{"formula": "Mg2FeCoGe2", "sg": "Ibam", "xc": "r2SCAN + SOC", "MAE density [MJ/m³]": 0.65, "magneto-crystalline anisotropy energy E_MCA [meV per magnetic atom]": 0.20}
{"formula": "YFe2Ga2B", "sg": "No. 123", "xc": "r2SCAN + SOC", "MAE density [MJ/m³]": 0.31, "magneto-crystalline anisotropy energy E_MCA [meV per magnetic atom]": 0.084}
{"formula": "V5CrRu2", "sg": "No. 139", "xc": "r2SCAN + SOC", "MAE density [MJ/m³]": 0.052, "magneto-crystalline anisotropy energy E_MCA [meV per magnetic atom]": 0.017}
{"formula": "La3MnFeS7", "sg": "No. 173", "xc": "r2SCAN + SOC", "MAE density [MJ/m³]": -0.032, "magneto-crystalline anisotropy energy E_MCA [meV per magnetic atom]": -0.027}
{"formula": "BaMn(SO4)2", "sg": "C2/m", "xc": "r2SCAN + SOC", "MAE density [MJ/m³]": 0.018}
{"formula": "Ti3MnCo4", "sg": "No. 166", "xc": "r2SCAN + SOC", "MAE density [MJ/m³]": -0.10, "magneto-crystalline anisotropy energy E_MCA [meV per magnetic atom]": -0.013}
{"formula": "RbCr5O8", "sg": "No. 12", "xc": "r2SCAN + SOC", "MAE density [MJ/m³]": 0.0048, "magneto-crystalline anisotropy energy E_MCA [meV per magnetic atom]": 0.0010}
{"formula": "AlCrO3", "sg": "No. 148", "xc": "r2SCAN + SOC", "MAE density [MJ/m³]": 0.079, "magneto-crystalline anisotropy energy E_MCA [meV per magnetic atom]": 0.023}